BEEF-vdW gives perovskite RbCaH₃ (compare: mixture) an E_f (BEEF-vdW) of -0.438 eV/atom, a BEEF-vdW ensemble spread in E_form of 0.149 eV/atom, an uncertainty in the energy above the competing-phase mixture of 17 meV/atom and an ensemble fraction with E < E(competing-phase mixture) of 63 %.

BEEF-vdW gives Be2 Nb1 (Fd3̄m) (compare: mixture) an E_f (BEEF-vdW) of -0.188 eV/atom, a BEEF-vdW ensemble spread in E_form of 0.035 eV/atom, an uncertainty in the energy above the competing-phase mixture of 28 meV/atom and an ensemble fraction with E < E(competing-phase mixture) of 24 %. When Be2 Nb1 (Fd-3m) is measured, the formation enthalpy is -61.09 kJ/mol (298.15 K).

BEEF-vdW predicts that NaGaO2 (R-3m) (compare: structure) has an E_f (BEEF-vdW) of -1.811 eV/atom, a BEEF-vdW ensemble spread in E_form of 0.205 eV/atom, an ensemble spread of the energy difference from the lower-energy structure in the trial report of 33 meV/atom and a proportion of the ensemble in which it is energetically favoured over the lower-lying structure from its trial report of 2 %.

BEEF-vdW gives Au1 La2 Ni1 Sn2 (P3m1) (compare: mixture) an E_f (BEEF-vdW) of -0.685 eV/atom, a BEEF-vdW ensemble spread in E_form of 0.104 eV/atom, an uncertainty in the energy above the competing-phase mixture of 15 meV/atom and an ensemble fraction with E < E(competing-phase mixture) of 0.0 %.

BEEF-vdW gives As1 Po2 Th1 (Cmcm) (compare: mixture) an E_f (BEEF-vdW) of -0.686 eV/atom, a BEEF-vdW ensemble spread in E_form of 0.119 eV/atom, an uncertainty in the energy above the competing-phase mixture of 47 meV/atom and an ensemble fraction with E < E(competing-phase mixture) of 5 %.

BEEF-vdW gives B4 C1 Nb2 Sc1 (R3̄m) (compare: mixture) an E_f (BEEF-vdW) of -0.782 eV/atom, a BEEF-vdW ensemble spread in E_form of 0.100 eV/atom, an uncertainty in the energy above the competing-phase mixture of 11 meV/atom and an ensemble fraction with E < E(competing-phase mixture) of 0.0 %.

BEEF-vdW predicts that Zr4CoP (P4/mcc) (compare: mixture) has an E_f (BEEF-vdW) of -0.618 eV/atom, a BEEF-vdW ensemble spread in E_form of 0.064 eV/atom, an uncertainty in the energy above the competing-phase mixture of 15 meV/atom and an ensemble fraction with E < E(competing-phase mixture) of 0.0 %.

BEEF-vdW predicts that Ge1 Si3 Ti2 (C2) (compare: mixture) has an E_f (BEEF-vdW) of -0.466 eV/atom, a BEEF-vdW ensemble spread in E_form of 0.217 eV/atom, an uncertainty in the energy above the competing-phase mixture of 55 meV/atom and an ensemble fraction with E < E(competing-phase mixture) of 18 %.

BEEF-vdW gives Be2 Ni3 Si4 (P3̄m1) (compare: mixture) an E_f (BEEF-vdW) of -0.272 eV/atom, a BEEF-vdW ensemble spread in E_form of 0.093 eV/atom, an uncertainty in the energy above the competing-phase mixture of 50 meV/atom and an ensemble fraction with E < E(competing-phase mixture) of 9 %.

BEEF-vdW gives K1 Te2 Y3 Zn4 (R3̄m) (compare: mixture) an E_f (BEEF-vdW) of -0.789 eV/atom, a BEEF-vdW ensemble spread in E_form of 0.071 eV/atom, an uncertainty in the energy above the competing-phase mixture of 5 meV/atom and an ensemble fraction with E < E(competing-phase mixture) of 0.0 %.

BEEF-vdW predicts that Mg2 Pt4 Si1 (I4/mmm) (compare: mixture) has an E_f (BEEF-vdW) of -0.727 eV/atom, a BEEF-vdW ensemble spread in E_form of 0.074 eV/atom, an uncertainty in the energy above the competing-phase mixture of 10 meV/atom and an ensemble fraction with E < E(competing-phase mixture) of 0.0 %.

BEEF-vdW gives Ag3 Li2 (R3̄m) (compare: elements) an E_f (BEEF-vdW) of -0.130 eV/atom and a BEEF-vdW ensemble spread in E_form of 0.063 eV/atom.

BEEF-vdW gives B1 Co1 Mo1 (Pnma) (compare: mixture) an E_f (BEEF-vdW) of -0.410 eV/atom, a BEEF-vdW ensemble spread in E_form of 0.092 eV/atom, an uncertainty in the energy above the competing-phase mixture of 22 meV/atom and an ensemble fraction with E < E(competing-phase mixture) of 71 %.

BEEF-vdW predicts that Li2 O2 Tb1 (I4/mmm) (compare: mixture) has an E_f (BEEF-vdW) of -2.001 eV/atom, a BEEF-vdW ensemble spread in E_form of 0.291 eV/atom, an uncertainty in the energy above the competing-phase mixture of 65 meV/atom and an ensemble fraction with E < E(competing-phase mixture) of 0.0 %.

BEEF-vdW predicts that Be1 C1 Ti1 (P6₃/mmc) (compare: mixture) has an E_f (BEEF-vdW) of -0.547 eV/atom, a BEEF-vdW ensemble spread in E_form of 0.132 eV/atom, an uncertainty in the energy above the competing-phase mixture of 53 meV/atom and an ensemble fraction with E < E(competing-phase mixture) of 30 %.

BEEF-vdW predicts that YAlSi (P-6m2) (compare: structure) has an E_f (BEEF-vdW) of -0.601 eV/atom, a BEEF-vdW ensemble spread in E_form of 0.094 eV/atom, an ensemble spread of the energy difference from the lower-energy structure in the trial report of 32 meV/atom and a proportion of the ensemble in which it is energetically favoured over the lower-lying structure from its trial report of 18 %.